Simulation summary

scalar-relativistic CCSD(T) run on In + I system (two neutral atoms in free space), ΔE = E_pair − ΣE_atom, lowest electronic state identified (remark: not checked against measurements) finished: pair potential V(r) at r = 1.4 Å = 54.48 eV, pair potential V(r) at r = 1.5 Å = 36.26 eV, pair potential V(r) at r = 1.6 Å = 23.91 eV, pair potential V(r) at r = 1.8 Å = 9.383 eV, pair potential V(r) at r = 2 Å = 2.229 eV, pair potential V(r) at r = 2.2 Å = -1.248 eV
scalar-relativistic r2SCAN run on As + Rb system (two neutral atoms in free space), ΔE = E_pair − ΣE_atom, lowest electronic state identified (remark: not checked against measurements) finished: pair potential V(r) at r = 0.7 Å = 612.3 eV, pair potential V(r) at r = 0.8 Å = 367.3 eV, pair potential V(r) at r = 0.9 Å = 233.8 eV, pair potential V(r) at r = 1 Å = 154.5 eV, pair potential V(r) at r = 1.1 Å = 103.7 eV, pair potential V(r) at r = 1.2 Å = 69.88 eV
scalar-relativistic LDA run on an isolated pair of neutral Sr and Bi atoms, lowest electronic state found, relative to the separate atoms (remark: not checked against measurements; lacks spin-orbit coupling, which matters here) finished: pair potential V(r) at r = 1.1 Å = 193.1 eV, pair potential V(r) at r = 1.2 Å = 130.9 eV, pair potential V(r) at r = 1.3 Å = 89.87 eV, pair potential V(r) at r = 1.4 Å = 61.90 eV, pair potential V(r) at r = 1.5 Å = 42.67 eV, pair potential V(r) at r = 1.6 Å = 29.36 eV
scalar-relativistic MP2 run on Se + Rh system (two neutral atoms in free space), ΔE = E_pair − ΣE_atom, lowest electronic state identified (remark: not checked against measurements) finished: pair potential V(r) at r = 1.8 Å = -1.579 eV, pair potential V(r) at r = 2 Å = -3.512 eV